DFT results

| crystal | space group | method | spectral reflectance R(λ) at 450 nm [%] | spectral reflectance R(λ) at 550 nm [%] | spectral reflectance R(λ) at 633 nm [%] | spectral reflectance R(λ) at 650 nm [%] |
|---|---|---|---|---|---|---|
| AgNi₂Y₆ | Immm | DFT-r2SCAN | 51 | 54 | 58 | 58 |
| Pd₄B | C2/c | DFT-r2SCAN | 51 | 58 | 62 | 62 |
| IrPtCuGa | F-43m | DFT-r2SCAN | 51 | 51 | 55 | 56 |
| AlMnPt₂ | P4/mmm | DFT-r2SCAN | 53 | 54 | 58 | 59 |
| La2Ni3ZnGe4 | P-4m2 | DFT-r2SCAN | 43 | 44 | 44 | 44 |
| SrCaAuSn | F-43m | DFT-r2SCAN | 53 | 49 | 51 | 53 |
| Ga₂Cu₄Sc₃ | P3̄m1 | DFT-r2SCAN | 46 | 50 | 54 | 56 |
| Zr₂HfC₂ | C2/c | DFT-r2SCAN | 37 | 45 | 47 | 46 |
| GaNiYGe₂ | Cmmm | DFT-r2SCAN | 50 | 51 | 49 | 48 |
| KB₆ | Pm3̄m | DFT-r2SCAN | 10 | 0.0 | 68 | 73 |
| InMgCa₂ | Fm3̄m | DFT-r2SCAN | 66 | 65 | 57 | 56 |
| BiSnPd₂Ba | P2₁/m | r2SCAN+rVV10 | 37 | 53 | 61 | 61 |